Computed values

| crystal | case | theory | Hirshfeld spin on Cl | Hirshfeld spin on Br |
|---|---|---|---|---|
| gaseous SiH2ClBr⁺ | doublet, cation of: bromochlorosilane | ωB97X-D3(BJ) | 0.32 | 0.67 |